Computed values

- AlGaIn₃P₆Sc (space group C2): LDA (remark: doubtful: it includes the strain energy of another functional's geometry) energy of mixing from In3GaAl2P6 and In3GaSc2P6 in the C222 structure 1.677 meV/atom